DFT results

Task: estimate the LDA result for the cadmium zinc hydride CdZnH₄ in #65.
Answer: volume 9.5 Å³/atom

Task: estimate the PBEsol result for the molybdenum chromium nitride Mo₂CrN₃ in #36 (+2.4% biaxial strain in the (001) plane).
Answer: lattice constant a 2.851 Å, lattice constant b 14.87 Å, lattice constant c 5.374 Å, density 8.336 g/cm³, mean distance to the nearest neighbour 2.099 Å and shortest distance from Mo to its first shell of neighbours 2.126 Å

Task: estimate the CHGNet 0.3.0+D3(BJ) (machine-learned potential) result for the strontium titanium tin oxide Sr₂TiSnO₆ in #87.
Answer: volume 12.7 Å³/atom

Q: What does HSEsol give for LiNiP₂O₇ in #5 (-1.6% biaxial strain in the (100) plane)?
A: The largest spin moment on one atom is 0.903 μB.

As measured, unstrained SrTiO3 (perovskite, Pm-3m) has an electronic permittivity of 5.2.
Task: estimate the LDA result for cubic SrTiO₃ (-3% uniaxial strain along [001]).
Answer: lowest optical phonon at the zone centre (negative if imaginary) -137.1 cm⁻¹ and mean electronic relative permittivity 6.293

Task: estimate the r²SCAN+D3(BJ) result for InB₅N₃P₃ in #38.
Answer: volume 15.3 Å³/atom

Task: estimate the PBEsol result for the tantalum niobium nitride TaNb₃N₄ in #5 (C2 order with 50% unlike pairs).
Answer: density of states within about 0.4 eV of the Fermi level 0.112 states/eV per atom

Task: estimate the PBEsol result for antifluorite Be₂C (+2.4% biaxial strain in the (110) plane, other dimensions held) (remark: without LO-TO splitting).
Answer: top optical phonon 689 cm-1

Experiment gives SiC (3C, F-43m) at ambient pressure a smallest direct gap of 6.0 eV (298 K).
Q: What does GW (G0W0@PBE) give for 2H-SiC in #186 (at 5 GPa)?
A: The calculated smallest direct gap is 5.011 eV.

Q: What does PBEsol give for the indium gallium zinc oxide InGaZnO₄ in #160 (-1% biaxial strain in the (0001) plane)?
A: The strain normal to the (0001) plane is 0.963 %.

Q: What does PBEsol give for HfZrCN in Pm (+2% uniaxial strain along [010])?
A: The lattice constant a is 5.588 Å, the lattice constant b is 3.309 Å, the lattice constant c is 10.70 Å, the density is 10.08 g/cm³, the mean distance to the nearest neighbour is 2.275 Å and the shortest distance from C to its first shell of neighbours is 2.263 Å.

Task: estimate the PBE result for Y₂GeSiO₇ in #8.
Answer: calculated smallest direct gap 4.410 eV